crystal & space group & case & functional & remark & result \\
\hline
Ag$_2$Au$_5$ & No. 166 & - & EAM (force field) & - & softest optical mode frequency at q = 0 (negative if unstable) 23.72 1/cm \\
B$_4$P$_2$AsSb & No. 25 & uniaxial [001] strain of +1% & GFN1-xTB (tight binding) & without LO-TO splitting & highest Γ-point phonon frequency 737 1/cm \\